With DFT (LDA), we obtain for Au8Ca3 (space group No. 229) an atomic volume of 20.9 A^3/atom.